DFT results

Ru2AlGe [P4/mmm, No. 123]
functional: r2SCAN
quadrupole coupling size (Al): 3.45 MHz
highest NQR line (Al): 1.04 MHz
field gradient Vzz (Ge): 2.74 ×10²¹ V/m²
field gradient's asymmetry (Ge): 0.00
quadrupole coupling size (Ge): 13.0 MHz
highest NQR line (Ge): 2.17 MHz

SrCu2Zn10 [Fmmm, No. 69]
functional: r2SCAN
quadrupole coupling size (Cu): 9.29 MHz
highest NQR line (Cu): 4.66 MHz